r2SCAN+rVV10 predicts that amorphous Al72B17Si11 oxide (remark: a learned potential made the glass) has a dens. of 2.876 g/cm³, a Young modulus of 124 GPa, a ⟨CN_cation⟩ of 4.24, an average distance between bonded atoms of 1.736 Å and a ΔE_form of -3.05 eV atom⁻¹.
DFT-r2SCAN predicts that amorphous Ti78Nb22 oxide (remark: a learned potential made the glass) has a DC dielectric constant of 30.6.
r2SCAN with HSE06's shift predicts that amorphous In0.62Hf0.3Sn0.08O1.69 (remark: a learned potential made the glass) has a refractive index at 633 nm of 2.072.
r2SCAN+rVV10 gives amorphous Ge0.17Sb0.11Se0.72 (remark: a learned potential made the glass) a dens. of 4.447 g/cm³, a Young modulus of 14.3 GPa, a mean coordination of 2.47, an average distance between bonded atoms of 2.447 Å and a ΔE_form of -0.143 eV atom⁻¹.
DFT-r2SCAN predicts that amorphous B0.62Ba0.33Si0.05O1.36 (remark: a learned potential made the glass) has a DC dielectric constant of 8.57.
DFT-r2SCAN gives amorphous SiAlOxNy (Si:Al = 87:13, O:N = 77:23) (remark: a learned potential made the glass) a calculated electronic band gap taking tail states into account of 4.08 eV.
DFT-r2SCAN gives amorphous Si0.81Al0.19O1.905 (remark: a learned potential made the glass) a DC dielectric constant of 4.17.
r2SCAN+rVV10 gives amorphous Ge29Ga14Se57 (remark: a learned potential made the glass) a dens. of 4.671 g/cm³, a Young modulus of 26.9 GPa, a mean coordination of 2.99, an average distance between bonded atoms of 2.472 Å and a ΔE_form of -0.310 eV atom⁻¹.
r2SCAN+rVV10 gives amorphous Sb0.39Se0.61 (remark: a learned potential made the glass) a dens. of 5.224 g/cm³, a Young modulus of 19.0 GPa, a mean coordination of 2.62, an average distance between bonded atoms of 2.648 Å and a ΔE_form of -0.184 eV atom⁻¹.
DFT-r2SCAN predicts that amorphous In55Zn35Al10 oxide (remark: a learned potential made the glass) has a DC dielectric constant of 14.5.
r2SCAN+rVV10 predicts that amorphous Ta51Hf28Si21 oxide (remark: a learned potential made the glass) has a dens. of 6.970 g/cm³, a Young modulus of 97.4 GPa, a ⟨CN_cation⟩ of 5.43, an average distance between bonded atoms of 1.947 Å and a ΔE_form of -3.17 eV atom⁻¹.
r2SCAN with HSE06's shift gives amorphous Zn60In20Sn20 oxide (remark: a learned potential made the glass) a refractive index at 633 nm of 2.110.
r2SCAN+rVV10 gives amorphous Ta0.6Zr0.32Ba0.08O2.22 (remark: a learned potential made the glass) a dens. of 7.131 g/cm³, a Young modulus of 110 GPa, a ⟨CN_cation⟩ of 6.41, an average distance between bonded atoms of 2.144 Å and a ΔE_form of -3.27 eV atom⁻¹.
r2SCAN+rVV10 predicts that amorphous Si73Al19B8 oxide (remark: a learned potential made the glass) has a dens. of 2.247 g/cm³, a Young modulus of 63.4 GPa, a ⟨CN_cation⟩ of 3.95, an average distance between bonded atoms of 1.628 Å and a ΔE_form of -2.95 eV atom⁻¹.
r2SCAN with HSE06's shift gives amorphous Hf0.4Y0.28Ta0.27La0.05O1.97 (remark: a learned potential made the glass) a calculated Tauc gap of 5.03 eV and a refractive index at 633 nm of 2.080.
r2SCAN+rVV10 gives amorphous Ge0.13As0.26Se0.35S0.26 (remark: a learned potential made the glass) a dens. of 3.762 g/cm³, a Young modulus of 14.9 GPa, a mean coordination of 2.52, an average distance between bonded atoms of 2.350 Å and a ΔE_form of -0.131 eV atom⁻¹.